First-principles data

r2SCAN predicts that Ca$_4$Al$_2$Si$_2$O$_{11}$ (space group Cc) has a density of 3.62 g/cm³, an energy above competing phases of 35 meV/atom and a cohesive energy of 6.24 eV/atom.
r2SCAN predicts that UWO$_5$ (space group Pcca) has a magnetic moment of 0.00 μB per atom.
HSE06 gives RbLiSe (space group P4/nmm) a lattice thermal conductivity in its best direction at 300 K by the Boltzmann equation in HSE06 of 2.14 W/(m K).
AMSET without the carriers' screening of phonons (r2SCAN's bands fitted to HSE06's, with spin-orbit coupling) predicts that ZnGaPS (space group R3m) has a share of polar phonons in the pure crystal's scattering of holes at 600 K of 93 %, a ratio of the best axis's peak power factor with holes at 600 K by AMSET to the worst axis's at that doping of 3.9, a peak power factor with holes at 600 K by AMSET along the best axis of 22.5 μW/(cm K²), a conductivity with 10¹⁹ holes per cm³ at 600 K by AMSET of 39 S/cm and a mobility with 10¹⁹ holes per cm³ at 600 K by AMSET of 24 cm²/(V s).